Simulation summary

| crystal | case | theory | remark | mean rate of pure mass-difference scattering of phonons by defects at 2 THz [ns⁻¹] | mean rate of pure mass-difference scattering of phonons by defects at 3 THz [ns⁻¹] | mean rate of pure mass-difference scattering of phonons by defects at 4 THz [ns⁻¹] | mean rate of pure mass-difference scattering of phonons by defects at 6 THz [ns⁻¹] | mean rate of pure mass-difference scattering of phonons by defects at 8 THz [ns⁻¹] | mean rate of pure mass-difference scattering of phonons by defects at 12 THz [ns⁻¹] |
|---|---|---|---|---|---|---|---|---|---|
| aluminium nitride | lithium on the aluminum site (LiAl), 1×10^20 uncharged defects per cm³, each with 2 unpaired electrons | r2SCAN + T-matrix and Boltzmann transport | this method missed its lab check; leaves out scattering by the defect's spin or reorientation; the change in the bonds probably reaches beyond the atoms calculated; rough, as its electronic state depends on the k-points | 0.059 | 0.28 | 0.86 | 4.1 | 21 | 81 |